Calculated properties

With GGA-PBEsol, we obtain for LaPb$_3$ (Pm$\bar{3}$m) (at 4 GPa) a density of states within about 0.2 eV of the Fermi level of 0.641 states/eV per atom, a shear modulus (Hill average) of 31.33 GPa, a Young's modulus (Hill average) of 82.27 GPa, an elastic constant C11 of 100.0 GPa, an elastic constant C12 of 59.93 GPa and an elastic constant C44 of 42.26 GPa.

With r²SCAN, we obtain for Sb$_2$AlNAs$_2$ (I$\bar{4}$m2) a density of states within about 0.2 eV of the Fermi level of 0.367 states/eV per atom.

With r²SCAN, we obtain for IrCuAl$_2$ (P4/mmm) a density of states within about 0.2 eV of the Fermi level of 0.255 states/eV per atom, a shear modulus (Hill average) of 90.38 GPa, a Young's modulus (Hill average) of 233.0 GPa, an elastic constant C11 of 284.2 GPa, an elastic constant C12 of 132.6 GPa and an elastic constant C13 of 150.3 GPa.

Calculations on nickeline (NiAs) with r²SCAN yield a density of states within about 0.2 eV of the Fermi level of 0.471 states/eV per atom, a mean Fermi velocity of 6.352 10⁵ m/s, a Drude plasma energy (mean over directions) of 6.694 eV, a Drude plasma energy (in the basal plane) of 6.576 eV, a Drude plasma energy (along c) of 6.924 eV and a resistivity times mean free path, ρλ (mean over directions) of 8.473 10⁻¹⁶ Ω m².

With r²SCAN, we obtain for LaAg3B2 (P6/mmm) a density of states within about 0.2 eV of the Fermi level of 0.468 states/eV per atom, a shear modulus (Hill average) of 50.08 GPa, a Young's modulus (Hill average) of 131.3 GPa, an elastic constant C11 of 178.2 GPa, an elastic constant C12 of 80.00 GPa and an elastic constant C13 of 95.13 GPa.

Calculations on HfRu$_3$ (Pm$\bar{3}$m) with LDA yield a density of states within about 0.2 eV of the Fermi level of 1.088 states/eV per atom and a mean Fermi velocity of 4.643 10⁵ m/s.

Calculations on TiO (P6$_3$/mmc) with GGA-PBEsol yield a density of states within about 0.2 eV of the Fermi level of 0.411 states/eV per atom, a mean Fermi velocity of 3.542 10⁵ m/s, a shear modulus (Hill average) of 177.4 GPa, a Young's modulus (Hill average) of 430.4 GPa, an elastic constant C11 of 423.9 GPa and an elastic constant C12 of 165.8 GPa.

With GGA-PBEsol, we obtain for MoRu$_2$Al (Fm$\bar{3}$m) a density of states within about 0.2 eV of the Fermi level of 1.120 states/eV per atom, a mean Fermi velocity of 2.335 10⁵ m/s, a shear modulus (Hill average) of 96.28 GPa, a Young's modulus (Hill average) of 257.8 GPa, an elastic constant C11 of 359.3 GPa and an elastic constant C12 of 219.6 GPa.